First-principles data

Compound & Symmetry & Functional & Result \\
\hline
TlLaSiS4 & P21/m & r²SCAN+rVV10 & theoretical band gap 2.8 eV \\
Li2ZrV2O5 & P-1 & DFT (r2SCAN) & volume 10 Å³/atom \\
SnSb$_3$ & P$\bar{4}$m2, #115 & DFT (r2SCAN) & theoretical band gap 0.0 eV \\
GdZnBr5 & P4/n & DFT (r2SCAN) & largest atomic moment 6.97 μB; magnetisation 0.00 T; lead of parallel spins over the best other order -1 meV per magnetic atom \\